DFT results

Na2CuNbO4 in P-6m2 (at 6 GPa) was studied in DFT-PBE, where its density of electronic states g(E) within roughly 0.2 eV on either side of the Fermi level equals 0.206 states/eV per atom.